CCSD(T)//PBE0-D3(BJ) predicts that the gas-phase reaction SiCl3(NHEt) → SiCl3(NH2) + C2H4 (remark: not checked against measurements) has a reaction enthalpy ΔHr at T = 298 K of 67.6 kJ/mol. RPBE//r²SCAN+rVV10 predicts that H2 adsorbed on a full inhibitor layer of butylphosphonic acid (bound by BuPO3H2 → PC4H10O3* + ½ H2; 5.4 per nm²) on clean Cu(111) (lateral cell area: 1.48 nm²) (remark: r2SCAN+rVV10 missed its lab check on layers' densities and losses; includes a rearrangement of the surface) has a non-dissociative adsorption energy (negative if bound) of 0.01 eV. r²SCAN+SOC + Boltzmann transport gives α-Pt2Si (remark: the same calculation in r2SCAN missed its lab check) an electrical resistivity due to phonon scattering at 373 K, current along a of 7.17 μΩ cm, a phonon-limited electrical resistivity along c at 373 K of 5.85 μΩ cm and an average electrical resistivity over crystal directions at 373 K, phonon scattering only of 6.67 μΩ cm. r2SCAN gives pyrite-type NiAs2 [Pa-3] (r2SCAN structure) a mean Fermi velocity vF of 4.04 ×10⁵ m/s. r²SCAN with HSE06 band edges gives interstitial P in ordered Hf0.5Zr0.5O2 [P21] (atomically ordered alloy) (remark: a lower state may be missing; an unsure finite-size correction; the host's gap may be too narrow) a (5+/3+) CTL above the VBM of 2.53 eV and a (5+/3+) CTL below the CBM of 3.18 eV. r²SCAN+rVV10 gives B1-phase GaN with Mg occupying 25% and Ta occupying 12.5% of cation sites (zero stress, one Ga30Mg12Ta6N48 special quasirandom structure (SQS)) a Bader charge of Ga (average) of 1.72 e, a Bader charge of Ta (average) of 2.64 e, a Bader charge of Mg (average) of 1.72 e and a Bader charge of N (average) of -1.84 e. transition-state theory on r²SCAN+rVV10 gives the reaction [C4H9N]H* + HfCp(NMe2)3 → [C4H9N]Hf(C5H5)(NMe2)2* + HNMe2 (HfCp(NMe2)3 = (cyclopentadienyl)tris(dimethylamido)hafnium) at a full inhibitor layer of butylamine (bound by BuNH2 → C4H10N* + ½ H2; 6.1 per nm²) on bare W(110) (1.48 nm² cell, gas at 10 Pa) (remark: not checked against measurements; from a constrained structure, not a true saddle; the final products' energy is unknown; with estimated vibrations) a log₁₀ of the net reaction rate per surface site (s⁻¹) at 150 °C, side reactions ignored of -145.4, a log₁₀ of the net reaction rate per surface site (s⁻¹) at 250 °C, side reactions ignored of -119.0 and a log₁₀ of the net reaction rate per surface site (s⁻¹) at 350 °C, side reactions ignored of -101.0. PBE0-D3(BJ)//ωB97X-D3(BJ) gives gaseous Si(O)H2 (name: dihydridooxosilicon) (remark: the ion is at best metastable) an ionization energy (adiabatic) of 10.37 eV. PBE0-D3(BJ)//ωB97X-D3(BJ) predicts that gaseous PtClF5 (remark: the singlet is spin-contaminated, so the true gap may be twice this; strong spin-orbit coupling is left out) has a ΔE(triplet → singlet) of 11.7 kJ/mol. HSE06-D3(BJ)//r²SCAN+rVV10 gives the reaction Sc* + 3 F* + 2 SiI4(g) → Sc vacancy + ScFI2(g) + 2 SiFI3(g) at a top Sc atom (originally bonded to 6 F) on hexacoordinate site on the (100) face of ScF3 (lateral cell area of 1.62 nm²) (remark: r2SCAN+rVV10 missed its lab check on which materials etch; includes a rearrangement of the surface; the vacancy's form may be peculiar to r2SCAN+rVV10) an energy change of the overall reaction per etched atom of 4.54 eV. r²SCAN+rVV10 gives a Pca2_1 ZrO2 (010) slab in vacuum (4 cation layers) (polar along c, each face carrying 2 H2O per 27 Å² surface cell) (remark: not checked against measurements; it may have no barrier to the lower form; sensitive to the arrangement of H; only metastable) an absolute electrostatic potential energy difference between the vacuum regions on either side of the slab of 0.00 eV and a Δ(E_vac − E_VBM) relative to the bare film (bulk VBM, mean of the two faces) of -0.42 eV. rev-vdW-DF2 predicts that the surface reaction SiClF_ads → SiCl_ads + F_ads on NiSi(111), Ni/Si termination (remark: this method missed its lab check; the surface itself rearranges) has an activation barrier relative to the adsorbed reactant of 0.44 eV. r²SCAN on HSE06 geometries gives Ni on Hf's site in monoclinic HfO2 [P21/c] (charge -2, spin 1, about C1 symmetry, nucleus: O with 3 Hf at 2.10 to 2.18 Å and 1 Ni at 2.29 Å, 2.29 Å from the atom with the most spin) a ¹⁷O NQCC of -0.73 MHz and a net spin within the atom's Voronoi cell of 0.026 electrons. HSE06-D3//r²SCAN+rVV10 predicts that SiMe3Cl adsorbed on chlorinated rutile TiO2(110), with 2.6 terminal Cl and 2.6 bridging Cl per nm² (coverage 0.87 per nm², intact) (remark: not checked against measurements; depends on the slab's thickness) has a binding energy to the surface (negative if bound) of -0.97 eV. r2SCAN predicts that the Σ3 ATGB with boundary planes (771) and (113) and tilt axis [1-10] in cubic rock-salt TiN (remark: not checked against measurements; the cut leaves faces that lie above the crystal's plain ones) has a work of separation of 4.37 J/m². B3LYP-D4/C-PCM with no outer waters gives aqueous [Fe(C2H6O2)(H2O)4]³⁺ (octahedral, sextet, ligand bound by 2 alcohol OH, protonated at coordinated alcohol O ×2; ligand, in any protonation state: ethylene glycol) a harmonic frequency of the highest-energy normal mode of 3792 cm⁻¹. rev-vdW-DF2 predicts that Al/Ir-terminated IrAl(110) with adsorbed CH2CCCHCHC (remark: this method missed its lab check) has a formation energy referenced to gas-phase CH4 and H2 of 7.15 eV. HSE06 predicts that a defect pair of interstitial H and a vacant N site in hexagonal GaN (total magnetic moment 1 μB for q = +1 and 0 μB for q = 0) (remark: one charge is never the lowest (negative U)) has a (1+/0) CTL above the VBM of 2.06 eV and a donor ionization energy (1+/0) of 1.15 eV. LAK with a full core hole on r²SCAN geometries gives a hydroxyl's O at interstitial H (charge +1) in a-InGaZnO (In:Ga:Zn = 1:1:2) (remark: such values missed their lab check; a learned potential made the glass; some sites include a lasting rearrangement of the glass) an O K-edge XAS centroid shift std. dev. (1σ, 16 sites) of 0.25 eV, a mean O K-edge XAS centroid shift for the 3 sites bonded to 1 Ga and 1 Zn, relative to the same atom in the defect-free structure of 0.82 eV, a mean O K-edge XAS centroid shift for the 4 sites bonded to 2 In and 1 Zn, relative to the same atom in the defect-free structure of 0.90 eV and a mean O K-edge XAS centroid shift for the 3 sites bonded to 1 In and 2 Zn, relative to the same atom in the defect-free structure of 0.90 eV. LAK + Boltzmann transport with a constant mean free path gives Lu5Tl3 [P63/mcm] (at the r2SCAN equilibrium geometry) (remark: not checked against measurements) a transverse orbital magnetoresistance ratio averaged over three axes for field times mean free path of 100 T nm of 4.9 %, a transverse orbital magnetoresistance ratio averaged over three axes for field times mean free path of 1000 T nm of 110 %, an orbital LMR at B × MFP = 100 T nm (mean of three axes) of 2.0 % and an orbital LMR at B × MFP = 1000 T nm (mean of three axes) of 30 %. PBE0-D3(BJ)//ωB97X-D3(BJ) gives the gas-phase ion-pair formation e⁻ + 4-MeOC6H4NH2 → C6H6NO⁺ (SMILES Nc1ccc([O])cc1) + CH3⁻ + e⁻ (parent molecule: 4-methoxyaniline) (remark: not checked against measurements) an Eth (thermochemical, 0 K) of 9.57 eV. r2SCAN predicts that a Ga atom (bonded to 5 O; to 4 O without the defect; 2.84 Å from the defect) at an O vacancy (charge +2; the missing O was bonded to 1 In, 1 Ga and 1 Zn; nearest metals In at 2.2 Å, Zn at 2.2 Å, Ga at 2.8 Å, Zn at 3.1 Å and In at 3.5 Å) in low-density amorphous structure of InGaZnO4 at 5.24 grams per cubic centimetre (remark: not checked against measurements; a learned potential made the glass; includes a lasting rearrangement of the glass; without the cell's charged background, about 0.2 eV higher per unit of positive charge; with the core hole its sign may differ) has an initial-state chemical shift of the Ga 1s binding energy from its mean in the defect-free film of 0.66 eV and a ΔEB(Ga 1s, initial state) with respect to the same site in the defect-free cell of 0.89 eV. scalar-relativistic PBE0 predicts that an isolated pair of neutral Ag and I atoms (lowest electronic state found, classical scattering by the repulsive part of the potential, by centre-of-mass energy) (remark: not checked against measurements) has a σm at 100 eV of 5.38 Å², a σm at 300 eV of 3.57 Å², a σm at 1000 eV of 2.03 Å² and a σm at 3000 eV of 1.10 Å². RPBE at r²SCAN's lattice gives a defect pair of interstitial H and Pt on a lattice site in diamond cubic Si (charge 0, Cs symmetry, local vibrational mode: the 2nd highest of 3, a bend or wag of H across its bond to Pt) a harmonic vibrational frequency (64-site supercell, single k-point) of 562 cm⁻¹. PBE0-D3(BJ)//ωB97X-D3(BJ) gives the dissociation of an isolated RuBr(CO)2 molecule into Ru(CO)2 and Br⁻ upon capture of a free electron (remark: not checked against measurements) an Eth (thermochemical, 0 K) of 0.25 eV. B2GP-PLYP-D3(BJ)//ωB97X-D3(BJ) predicts that the gas-phase dissociative ionization e⁻ + CH2C≡CH → CH2C⁺ + CH + 2 e⁻ (parent molecule: propargyl radical) (remark: not checked against measurements) has an Eth (thermochemical, 0 K) of 18.08 eV. r²SCAN with semicore states gives an O atom (bonded to 2 In and 1 Ga at 1.85 to 2.14 Å) in a-InGaZnO (In:Ga:Zn = 1:4:1) (no defects, quench #2) (remark: such values missed their lab check; a learned potential made the glass) a C_Q(¹⁷O) of 5.24 MHz. BEEF-vdW on rev-vdW-DF2 geometries predicts that an ordered monolayer of the phosphonic acid C10H6F17O3P (R-PO(OH)2 → RPO3H* + H*, R = 1H,1H,2H,2H-perfluorodecyl, H* on a surface anion) on bare α-Al2O3(0001) (remark: not checked against measurements; a small difference, which magnifies errors; at one density or more, protons moved, so the layer isn't quite the equation's product; at one density or more, includes a rearrangement of the surface) has a grafting energy per additional molecule between grafting densities of 2.04 and 2.56 nm⁻² (negative = favourable) of -4.6 eV and a grafting energy per additional molecule between grafting densities of 2.56 and 3.41 nm⁻² (negative = favourable) of -1.0 eV. binary-encounter-Bethe (BEB) theory on Hartree-Fock orbitals with an ωB97M-V threshold predicts that gaseous MgCp(SH) (name: (cyclopentadienyl)(sulfanyl)magnesium) (remark: not checked against measurements) has an electron-impact total ionization cross section (TICS) at 10 eV of 0.439 Å², an electron-impact total ionization cross section (TICS) at 12 eV of 1.87 Å², an electron-impact total ionization cross section (TICS) at 15 eV of 3.97 Å², an electron-impact total ionization cross section (TICS) at 20 eV of 7.79 Å², an electron-impact total ionization cross section (TICS) at 30 eV of 12.9 Å² and an electron-impact total ionization cross section (TICS) at 50 eV of 16.8 Å². rev-vdW-DF2 predicts that Ge_Sn defect in a free-standing 1T-SnS2 monolayer (remark: not checked against measurements) has a formation energy when neutral (from diamond-structure Ge and α-Sn) of 0.71 eV. r²SCAN+rVV10 gives yttrium-doped tetragonal Hf0.5Zr0.5O2 (space group P42/nmc) with Y on 6.25% of its cation sites and compensating vacancies on 1.56% of its O sites (+1% biaxial strain relative to the polar phase's (111) plane, lowest-energy orientation for this phase, one Hf15Zr15Y2O63 SQS cell) (remark: not checked against measurements; the tetragonal cell is distorted, and is tetragonal only on average) an average ion-clamped dielectric constant ε∞ of 4.83. r²SCAN+SOC + a Boltzmann size-effect model predicts that tetragonal W5Si3 (no grain boundaries, completely diffuse surface scattering, orientation average) (remark: not checked against measurements; its bulk resistivity comes from a calculation that missed its lab check) has a square-wire resistivity at 295 K and 5 nm linewidth of 95.4 μΩ cm, a square-wire resistivity at 295 K and 10 nm linewidth of 78.2 μΩ cm, a square-wire resistivity at 295 K and 20 nm linewidth of 70.0 μΩ cm and a square-wire resistivity at 295 K and 50 nm linewidth of 65.5 μΩ cm.